Computed values

monoclinic Ni2Te3O8 (space group C2/c, No. 15) by r2SCAN+U → calculated least direct gap slope with log volume 1.60 eV, log moment slope with log volume 0.03, hydrostatic bulk modulus 57.1 GPa
tetragonal CaPd4Pt2 (space group I4/mmm, No. 139) by r2SCAN → volume 16.9 Å³ per atom